Computed values

PBEsol predicts that substitutional Pb on the Mo site (site 1 of 4) in Mo<sub>3</sub>Ta (P4/mmm) (1 out of 24) has a density of states within about 0.4 eV of the Fermi level of 0.576 states/eV per atom.
HSE06+D3(BJ) predicts that a 2D form of ordered HfS<sub>1.4</sub>Se<sub>0.6</sub> (Cm) (1 monolayer) has a calculated band gap of 1.72 eV.
HSE06 gives a PdCsBr<sub>3</sub>(010) slab (C2/m) (slab thickness = 16.1 Å) an ionization potential of 7.13 eV.
MS0 predicts that a CrSrF<sub>6</sub>(11-20) slab (R-3m) (slab thickness = 10.7 Å) has an electron affinity of 7.73 eV.